First-principles data

Within r2SCAN+rVV10, Pt5Zn3V (space group Imm2) (remark: doubtful: the cell and its end members may not have kept one structure) is found to have an enthalpy of mixing ΔH_mix from the I4/mmm end members VZn8 and VPt8 of -258.3 meV per atom.
Pt3Zn5V (space group Imm2) was studied in vdW-DF2 (remark: doubtful: it includes the strain energy of another functional's geometry), where its enthalpy of mixing ΔH_mix from the I4/mmm end members VZn8 and VPt8 equals -294.9 meV per atom.